| Crystal | Space group | Case | Functional | Nearest-neighbour H–Zn distance, charge state +1 [Å] | Displacement of H from the lattice site in charge state +1 [Å] |
|---|---|---|---|---|---|
| ZnInGaO$_4$ | R3m | O-site H ($\mathrm{H_{O}}$), at the 3a Wyckoff position with 1 Ga + 3 Zn neighbours, average distance 1.98 Å | r2SCAN | 1.89 | 0.38 |